Simulation summary

Within LDA, AuInSi [I4mm, no. 107] is found to have a DOS within ~0.2 eV of E<sub>F</sub> of 0.461 states/eV per atom and a ⟨v<sub>F</sub>⟩ of 9.445 10⁵ m/s.